First-principles data

When the first transition state in the aqueous cleavage of the Si-H bond of Si(GeH3)F2-H (a cluster model of SiGe) by water (3 further explicit waters, in pure water, associative path; at this point: Si-O forms and 2 H transfers) is calculated with ωB97M-V/SMD//B3LYP-D4, the Wiberg index of the scissile Si–H bond to the leaving group is 0.85, the IAO charge on the central Si atom is 1.37 e, the IAO charge on the leaving H is -0.23 e and the forming-bond Si–O Wiberg index is 0.50. When the second transition state in the aqueous oxidation of the Si-H bond of Si(OSiH3)3-H (a cluster model of silicon's native oxide) by H2O2 (3 further explicit waters, etchant at 1 mol/L, multistep oxidation; at this point: H-O forms, Si-H breaks, O-O breaks and H transfer) is calculated with ωB97M-V/SMD//B3LYP-D4, the Wiberg index of the scissile Si–H bond to the leaving group is 0.53, the IAO charge on the central Si atom is 1.70 e and the IAO charge on the leaving H is -0.18 e. When the second transition state in the aqueous cleavage of the Si-H bond of Si(GeH3)(SiH3)2-H (a cluster model of SiGe) by OH⁻ (3 further explicit waters, etchant at 1 mol/L, associative path; at this point: Si-H breaks and H transfer) is calculated with ωB97M-V/SMD//B3LYP-D4, the Wiberg index of the scissile Si–H bond to the leaving group is 0.13, the IAO charge on the central Si atom is 0.51 e and the IAO charge on the leaving H is -0.52 e. When the intermediate in the aqueous oxidation of the Si-H bond of Si(OH)-H on an edge of a ten-atom cage cut from silicon and capped with H, as on a (100) face (a cluster model of silicon) by peracetic acid (3 further explicit waters, etchant at 1 mol/L, multistep oxidation; at this point: adduct) is calculated with ωB97M-V/SMD//B3LYP-D4, the Wiberg index of the scissile Si–H bond to the leaving group is 0.93, the IAO charge on the central Si atom is 0.64 e and the IAO charge on the leaving H is -0.12 e. When the intermediate in the aqueous oxidation of the Si-H bond of Si(GeH3)(SiH3)(OH)-H (a cluster model of SiGe) by H2O2 (3 further explicit waters, etchant at 1 mol/L, multistep oxidation; at this point: adduct) is calculated with ωB97M-V/SMD//B3LYP-D4, the Wiberg index of the scissile Si–H bond to the leaving group is 0.77, the IAO charge on the central Si atom is 0.80 e and the IAO charge on the leaving H is -0.27 e. When the intermediate in the aqueous cleavage of the Si-H bond of SiH3-H by HF (3 further explicit waters, etchant at 1 mol/L, associative path; at this point: adduct) is calculated with ωB97M-V/SMD//B3LYP-D4, the Wiberg index of the scissile Si–H bond to the leaving group is 0.78, the IAO charge on the central Si atom is 0.68 e, the IAO charge on the leaving H is -0.29 e and the WBI(Si–F, new bond) is 0.27. When the intermediate in the aqueous oxidation of the Si-H bond of Si(NH2)3-H (a cluster model of hydrogen-rich nitride or polysilazane) by peracetic acid (3 further explicit waters, etchant at 1 mol/L, multistep oxidation; at this point: adduct) is calculated with ωB97M-V/SMD//B3LYP-D4, the Wiberg index of the scissile Si–H bond to the leaving group is 0.81, the IAO charge on the central Si atom is 1.50 e, the IAO charge on the leaving H is -0.23 e and the WBI(Si–O, new bond) is 0.50. When the first intermediate in the aqueous cleavage of the Si-H bond of SiH2(SiH3)-H (a cluster model of silicon) by OH⁻ (3 further explicit waters, etchant at 1 mol/L, associative path; at this point: adduct) is calculated with ωB97M-V/SMD//B3LYP-D4, the Wiberg index of the scissile Si–H bond to the leaving group is 0.90, the IAO charge on the central Si atom is 0.54 e, the IAO charge on the leaving H is -0.19 e and the WBI(Si–O, new bond) is 0.35. When the first intermediate in the aqueous cleavage of the Si-H bond of Si(OSiH3)(SiH3)(OH)-H (a cluster model of silicon with oxygen) by OH⁻ (3 further explicit waters, etchant at 1 mol/L, associative path; at this point: adduct) is calculated with ωB97M-V/SMD//B3LYP-D4, the Wiberg index of the scissile Si–H bond to the leaving group is 0.83, the IAO charge on the central Si atom is 1.24 e and the IAO charge on the leaving H is -0.23 e. We ran ωB97M-V/SMD//B3LYP-D4 on the intermediate in the aqueous cleavage of the Si-H bond of SiH(GeH3)F-H (a cluster model of SiGe) by water (3 further explicit waters, in pure water, associative path; at this point: adduct) and found that its Wiberg index of the scissile Si–H bond to the leaving group is 0.89, its IAO charge on the central Si atom is 0.97 e, its IAO charge on the leaving H is -0.21 e and its WBI(Si–O, new bond) is 0.46. We ran ωB97M-V/SMD//B3LYP-D4 on the second transition state in the aqueous cleavage of the Si-H bond of SiH(SiH3)2-H (a cluster model of silicon) by OH⁻ (6 further explicit waters, etchant at 1 mol/L, associative path; at this point: Si-H breaks and H transfer) and found that its Wiberg index of the scissile Si–H bond to the leaving group is 0.19, its IAO charge on the central Si atom is 0.60 e and its IAO charge on the leaving H is -0.29 e. When the second transition state in the aqueous cleavage of the Si-H bond of SiHF2-H by HF (3 further explicit waters, etchant at 1 mol/L, associative path; at this point: Si-H breaks and H transfer) is calculated with ωB97M-V/SMD//B3LYP-D4, the Wiberg index of the scissile Si–H bond to the leaving group is 0.33, the IAO charge on the central Si atom is 1.72 e and the IAO charge on the leaving H is -0.23 e. We ran ωB97M-V/SMD//B3LYP-D4 on the second transition state in the aqueous oxidation of the Si-H bond of Si-H at a corner of a ten-atom cage cut from silicon and capped with H, as on a (111) face (a cluster model of silicon) by HO2⁻ (3 further explicit waters, etchant at 1 mol/L, multistep oxidation; at this point: H-O forms, Si-H breaks and O-O breaks) (remark: probably too high, as this functional overestimates saddles with a long O-O bond) and found that its Wiberg index of the scissile Si–H bond to the leaving group is 0.59, its IAO charge on the central Si atom is 0.43 e and its IAO charge on the leaving H is -0.08 e. When the first transition state in the aqueous cleavage of the Si-H bond of Si(OSiH3)2(SiH3)-H (a cluster model of silicon's native oxide) by OH⁻ (3 further explicit waters, etchant at 1 mol/L, associative path; at this point: Si-O forms and H transfer) is calculated with ωB97M-V/SMD//B3LYP-D4, the Wiberg index of the scissile Si–H bond to the leaving group is 0.87, the IAO charge on the central Si atom is 1.22 e, the IAO charge on the leaving H is -0.18 e and the forming-bond Si–O Wiberg index is 0.11. When the first transition state in the aqueous cleavage of the Si-H bond of SiH(SiH3)2-H (a cluster model of silicon) by water (helped by HF) (3 further explicit waters, etchant at 1 mol/L, associative path; at this point: Si-O forms and H transfer) is calculated with ωB97M-V/SMD//B3LYP-D4, the Wiberg index of the scissile Si–H bond to the leaving group is 0.68, the IAO charge on the central Si atom is 0.39 e, the IAO charge on the leaving H is -0.28 e and the forming-bond Si–O Wiberg index is 0.29. We ran ωB97M-V/SMD//B3LYP-D4 on the first transition state in the aqueous cleavage of the Si-H bond of SiH(SiH3)2-H (a cluster model of silicon) by F⁻ (4 further explicit waters, etchant at 1 mol/L, associative path; at this point: Si-F forms) and found that its Wiberg index of the scissile Si–H bond to the leaving group is 0.96, its IAO charge on the central Si atom is 0.26 e, its IAO charge on the leaving H is -0.12 e and its forming-bond Si–F Wiberg index is 0.07. When the intermediate in the aqueous oxidation of the Si-H bond of SiF3-H by H2O2 (3 further explicit waters, etchant at 1 mol/L, multistep oxidation; at this point: adduct) is calculated with ωB97M-V/SMD//B3LYP-D4, the Wiberg index of the scissile Si–H bond to the leaving group is 0.80, the IAO charge on the central Si atom is 1.78 e, the IAO charge on the leaving H is -0.24 e and the WBI(Si–O, new bond) is 0.51. When the second transition state in the aqueous cleavage of the Si-H bond of Si(AsH2)(SiH3)(OH)-H (a cluster model of silicon with arsenic) by HF2⁻ (3 further explicit waters, etchant at 1 mol/L, associative path; at this point: Si-H breaks and H transfer) is calculated with ωB97M-V/SMD//B3LYP-D4, the Wiberg index of the scissile Si–H bond to the leaving group is 0.38, the IAO charge on the central Si atom is 1.08 e and the IAO charge on the leaving H is -0.32 e. When the second transition state in the aqueous cleavage of the Si-H bond of Si(GeH3)(SiH3)(OH)-H (a cluster model of SiGe) by HF2⁻ (3 further explicit waters, etchant at 1 mol/L, associative path; at this point: Si-H breaks and H transfer) is calculated with ωB97M-V/SMD//B3LYP-D4, the Wiberg index of the scissile Si–H bond to the leaving group is 0.39, the IAO charge on the central Si atom is 1.02 e and the IAO charge on the leaving H is -0.32 e. When the second transition state in the aqueous cleavage of the Si-H bond of Si(SiH3)2(OH)-H (a cluster model of silicon) by HF2⁻ (3 further explicit waters, etchant at 1 mol/L, associative path; at this point: Si-H breaks and H transfer) is calculated with ωB97M-V/SMD//B3LYP-D4, the Wiberg index of the scissile Si–H bond to the leaving group is 0.42, the IAO charge on the central Si atom is 0.98 e and the IAO charge on the leaving H is -0.32 e. When the first transition state in the aqueous cleavage of the Si-H bond of SiHF2-H by water (3 further explicit waters, in pure water, associative path; at this point: Si-O forms and H transfer) is calculated with ωB97M-V/SMD//B3LYP-D4, the Wiberg index of the scissile Si–H bond to the leaving group is 0.85, the IAO charge on the central Si atom is 1.47 e, the IAO charge on the leaving H is -0.24 e and the forming-bond Si–O Wiberg index is 0.41. When the first transition state in the aqueous oxidation of the Si-H bond of Si(OSiH3)3-H (a cluster model of silicon's native oxide) by H2O2 with H3O⁺ (3 further explicit waters, etchant at 1 mol/L, its parts already together, multistep oxidation; at this point: Si-O forms and 2 H transfers) is calculated with ωB97M-V/SMD//B3LYP-D4, the Wiberg index of the scissile Si–H bond to the leaving group is 0.81, the IAO charge on the central Si atom is 1.61 e, the IAO charge on the leaving H is -0.22 e and the forming-bond Si–O Wiberg index is 0.39. We ran ωB97M-V/SMD//B3LYP-D4 on the second transition state in the aqueous cleavage of the Si-H bond of SiH(SiH3)2-H (a cluster model of silicon) by HF2⁻ (4 further explicit waters, etchant at 1 mol/L, associative path; at this point: Si-H breaks and H transfer) and found that its Wiberg index of the scissile Si–H bond to the leaving group is 0.30, its IAO charge on the central Si atom is 0.59 e and its IAO charge on the leaving H is -0.27 e. We ran ωB97M-V/SMD//B3LYP-D4 on the first transition state in the aqueous cleavage of the Si-H bond of Si(SiH3)(NH2)(OH)-H (a cluster model of silicon with nitrogen) by F⁻ (3 further explicit waters, etchant at 1 mol/L, associative path; at this point: Si-F forms) and found that its Wiberg index of the scissile Si–H bond to the leaving group is 0.84, its IAO charge on the central Si atom is 1.18 e, its IAO charge on the leaving H is -0.23 e and its forming-bond Si–F Wiberg index is 0.11.